Computed values

Formula  Case  Theory  Remark  Ionic contribution to the polarization based on formal charges [μC/cm2]
perovskite SrHfO₃ with 1 substitutional W_Hf and 1 V_Sr in 8 formula units  most stable configuration found, fully relaxed, P1 symmetry, pseudocubic a ≤ b ≤ c  r2SCAN+rVV10  not checked against measurements; the cell is polar, so this may be a frozen ferroelectric's response; includes local shifts around the defects  5.4
rutile TiO2 with 1 Sc for Ti and 1 Cl for O in 16 formula units  lowest arrangement found, stress-free, space group Cm, the ideal rutile cell's axes a ≤ b  LDA  not checked against measurements; the rutile cell can't hold a distortion that may lower it; the cell is polar, so this may be a frozen ferroelectric's response; undoped rutile TiO2 comes out much too soft; includes local shifts around the defects  17.0
anatase cell of 16 TiO₂ units in which neodymium replaces 2 of the titanium atoms and 1 oxygen atom is missing  most stable arrangement identified, P1 cell fully relaxed at 0 GPa, ideal anatase axis convention with a ≤ b  r2SCAN+rVV10  not checked against measurements; the anatase cell is partly reconstructed; an anion lies between two sites, so this means little; functionals give different space groups; the cell is polar, so this may be a frozen ferroelectric's response; includes local shifts around the defects  15.7
rutile TiO₂ with 2 Al_Ti and 1 V_O per 8-f.u. cell  coherent epitaxial (101) film on IrO₂, most stable of the arrangements tested, P1 structure, in the ideal rutile frame  r2SCAN+rVV10  not checked against measurements; the film keeps a shear from its dopants' order; undoped rutile TiO2 comes out much too soft; includes local shifts around the defects  12.3
perovskite BaTiO3 with 1 La for Ba and 1 Sc for Ti in 8 formula units  one quasi-random cell, stress-free, space group R3m, pseudocubic axes a ≤ b ≤ c  r2SCAN+rVV10  not checked against measurements; the cell is polar, so this may be a frozen ferroelectric's response; includes local shifts around the defects  20.7
perovskite BaTiO₃ with 1 Ba replaced by La and 1 Ti by Al in a supercell of 8 formula units  single SQS realization in space group R3m, no external stress, a ≤ b ≤ c in the pseudocubic frame  r2SCAN+rVV10  not checked against measurements; the cell is polar, so this may be a frozen ferroelectric's response; includes local shifts around the defects  14.2
anatase TiO2 with 1 La for Ti and 1 P for Ti in 16 formula units  lowest arrangement found, stress-free, space group P1, the ideal anatase cell's axes a ≤ b  LDA  not checked against measurements; the cell is polar, so this may be a frozen ferroelectric's response; includes local shifts around the defects  7.0
perovskite compound RbNbO₃  stress-free, space group Amm2, pseudocubic axes a ≤ b ≤ c  LDA  not checked against measurements; the perovskite cell is probably only metastable; the soft mode is very sensitive to the pseudopotentials; the structure is a saddle, not a minimum  24.1